B2Co2Er(105) (space group I4/mmm), non-spin-polarized
functional: r²SCAN
E$_{vac}$ − E$_F$: 3.37 eV

Ta5Ga2N (space group I4/mmm), (118) surface
functional: r²SCAN
E$_{vac}$ − E$_F$: 3.95 eV